First-principles data

Compound; Space group; Functional; CIE L*; Redness (a*); b*; CIE 1976 a,b chroma
ScTlPo2; R-3m, No. 166; r²SCAN+rVV10; 72; -1; -2; 3
ScMg; P4/nmm, No. 129; r²SCAN; 82; -3; 5; 6